DFT results

1. amorphous HfO2 with 6.7 OH per nm², Si atom (bonded to 2 Cl, and to O of the surface) of intact adsorbed SiCl2, coverage 0.84 per nm²: r2SCAN ΔSCF on r2SCAN+rVV10 geometries (remark: not checked against measurements; one small patch, and a learned potential made the glass; a bond of the surface opens) Si 2p3/2 binding energy shift relative to Si bonded to 2 Cl in gas-phase SiCl2 -3.93 eV, initial-state part of BE(Si 2p3/2) − BE(2p3/2 of Si bonded to 2 Cl in SiCl2 gas) -2.29 eV, Si 2p3/2 core-level shift minus its initial-state part, relative to Si bonded to 2 Cl in gas-phase SiCl2 -1.64 eV